Calculated properties

* P-doped 2H-MoS₂ (P63/mmc) with 1.56% of S sites substituted (5.8×10²⁰ cm⁻³), bulk layered crystal, periodic array of neutral dopants, at the undoped r2SCAN+rVV10 lattice, no spin-orbit coupling: r²SCAN on r²SCAN+rVV10 geometries (remark: not checked against measurements) impurity scattering potential for holes (rms matrix element times cell volume) at q = 0.57 Å⁻¹ and 0.48 eV from the valence band edge 110 eV Å³